Calculations on P replacing S (PS) in orthorhombic CdHg2S2Se (space group Cmc21, #36) (1 in 12) with r2SCAN meta-GGA yield an a-axis lattice constant of 12.69 angstrom, a b lattice parameter of 7.316 angstrom, a unit-cell parameter c of 6.949 angstrom, an avg. dopant–NN distance (4 neighbors) of 2.461 angstrom and a relative change in mean atomic volume of -0.229 %. With r2SCAN meta-GGA, we obtain for orthorhombic Ba5In2Sn (space group Fmmm, #69) an a-axis lattice constant of 12.74 angstrom, a b lattice parameter of 12.74 angstrom and a unit-cell parameter c of 17.54 angstrom. Calculations on beta-dichromium nitride with r2SCAN meta-GGA yield an a-axis lattice constant of 4.741 angstrom and a unit-cell parameter c of 4.380 angstrom. When it is measured, a = 4.76, c = 4.438 Å (hexagonal). Calculations on Zn4SnGeO8 (space group C2/m) with r2SCAN meta-GGA yield an a-axis lattice constant of 10.48 angstrom, a b lattice parameter of 5.923 angstrom and a unit-cell parameter c of 6.067 angstrom.